Calculated properties

The reaction Ru(tmm)(CO)3 → Ru(tmm)(CO)2* + CO (Ru(tmm)(CO)3 = tricarbonyl(trimethylenemethane)ruthenium) at a full inhibitor layer of HCOOH (bound by HCOOH + OH* → CHO2* + H2O; 4.1 per nm²), less one molecule per cell, on a-SiO$_{2}$ with a surface OH coverage of 4.1 per nm² (1.45 nm² cell, gas at 10 Pa) was studied in transition-state theory on r2SCAN+rVV10 (remark: not checked against measurements; one patch of a glass that a learned potential made; the slab has a lower form; with estimated vibrations), where its log10(r$_{net}$ / s⁻¹) per site at 150 °C, competing reactions neglected equals -17.9, its log10(r$_{net}$ / s⁻¹) per site at 250 °C, competing reactions neglected equals -14.8 and its log10(r$_{net}$ / s⁻¹) per site at 350 °C, competing reactions neglected equals -12.7.